DFT results

crystal & symmetry & method & quadrupole coupling size (Mg) [MHz] & highest NQR line (Mg) [MHz] & field gradient Vzz (B) [×10²¹ V/m²] & field gradient's asymmetry (B) & quadrupole coupling size (B) [MHz] & highest NQR line (B) [MHz] \\
\hline
Ca₂Mg(BO₃)₂ & C2/m & r²SCAN & 4.22 & 1.19 & 2.74 & 0.09 & 2.69 & 1.34 \\